Simulation summary

At the r2SCAN+U level, VO₂(M) (remark: the magnetic order is undecided) shows a largest site-resolved magnetic moment of 0.82 Bohr magnetons, a saturation magnetisation μ_0M_s of 0.39 T and an E(lowest non-FM order) − E(FM) of 0.4 meV per magnetic atom.